According to DD-RSH-CAM, Cu_{i} in wurtzite CdSe (space group P63mc, hexagonal) has a nearest-neighbour distance d_NN of Cu (neighbour: Se), charge +1 of 2.44 Å.